DFT results

Crystal; Space group; Case; Theory; Remark; Result
Sr2CaCoS6; P21/c; -; PBEsol; -; lowest optical phonon frequency at Γ (imaginary shown as negative) -94.01 1/cm
Sr2RhZnN; P4/mmm; -; MACE-MPA-0 (machine-learned potential); -; lowest optical phonon frequency at Γ (imaginary shown as negative) -31.82 1/cm
NbLi7; Fm-3m; -; WC; -; lowest optical phonon frequency at Γ (imaginary shown as negative) 42.86 1/cm
Ti2Ni4AlGa; P4/mmm; -; HSE06; doubtful: it relaxed to a cell whose proportions differ from the given one's by over 8%; lowest optical phonon frequency at Γ (imaginary shown as negative) 79.15 1/cm
Hf2Cu2AlSiAs2; P-4m2; -; HSE06; -; lowest optical phonon frequency at Γ (imaginary shown as negative) 79.74 1/cm
HfFeHg4; F-43m; -; SevenNet-l3i5 (machine-learned potential); -; lowest optical phonon frequency at Γ (imaginary shown as negative) -107.2 1/cm
CaPt2GaSi; P4/nmm; -; SOGGA; -; lowest optical phonon frequency at Γ (imaginary shown as negative) 55.84 1/cm
Ru4Co5; I4/mmm; -; SevenNet-l3i5 (machine-learned potential); doubtful: it relaxed to a cell whose proportions differ from the given one's by over 8%; lowest optical phonon frequency at Γ (imaginary shown as negative) 72.78 1/cm
LaAsS4; I41/a; -; SevenNet-0 (machine-learned potential); -; lowest optical phonon frequency at Γ (imaginary shown as negative) 57.14 1/cm
Na5NpO6; C2/m; -; r2SCAN; -; "lowest optical phonon frequency at Γ (imaginary shown as negative) 59.18 1/cm; average ε∞ 3.213; directionally averaged long-wavelength refractive index 1.792"
FeNi5Au2N2; I4/mmm; -; PET-OMat-S (machine-learned potential); -; lowest optical phonon frequency at Γ (imaginary shown as negative) 49.86 1/cm
Ti3Ru3GeSi2; P-62m; -; SevenNet-0 (machine-learned potential); -; lowest optical phonon frequency at Γ (imaginary shown as negative) 75.76 1/cm
Mo3Ru4Ti; I4/mmm; -; PET-OMat-S (machine-learned potential); -; lowest optical phonon frequency at Γ (imaginary shown as negative) 82.32 1/cm
Si2H2Cl4; P21/c; at a pressure of 2 GPa; rVV10; -; lowest optical phonon frequency at Γ (imaginary shown as negative) 49.12 1/cm
Zn3HgSSe3; Pm; -; PET-OMAD-S (machine-learned potential); -; lowest optical phonon frequency at Γ (imaginary shown as negative) 23.79 1/cm
CdAl2Te4; P-42m; -; PET-OMAD-S (machine-learned potential); -; lowest optical phonon frequency at Γ (imaginary shown as negative) 45.11 1/cm